When NiTiF6 (space group R-3) is calculated with r2SCAN, the formation energy per atom is -3.15 eV/atom.
When LiCeIrSi2 (space group P4/nmm) is calculated with r2SCAN, the site magnetic moment (max.) is 0.69 μB, the saturation magnetic polarisation J_s is 0.00 T, the abs(P(E_F)) is 0.0 % and the energy gain of the FM state over the most stable alternative spin configuration is -15 meV per magnetic atom.
When NaCl-type potassium iodide is calculated with HSE06, the calculated VBM–CBM gap is 5.03 eV. As measured, KI (Fm-3m) has a band gap of 6.34 eV (rock salt, mostly low-temperature values).
We ran PBE on NaCrSi2O6 pyroxene and found that its total magnetic moment per atom is 0.00 μB per atom.